[r²SCAN+rVV10] HCOOH on wurtzite ZnO(0001) hydroxylated with 5.6 bridging OH per square nanometre, coverage 0.92 per nm², intact (remark: the slab has an unscreened polarization field; at best metastable, as a reacted form is lower in r2SCAN+rVV10; a bond of the surface opens): shortest O_ads–Zn_surf bond distance = 1.98 angstrom, shortest C_ads–O_surf bond distance = 1.48 angstrom, shortest H···acceptor distance in an O-H···O hydrogen bond from the adsorbate = 1.67 angstrom, maximum adsorption-induced C–O bond length change = 0.138 angstrom, maximum adsorption-induced O–H bond length change = 0.033 angstrom, maximum adsorption-induced C–H bond length change = 0.003 angstrom